Simulation summary

hybrid DFT (HSE06) gives Bi2Po3 (C2/m) a calculated smallest direct gap of 0.52 eV.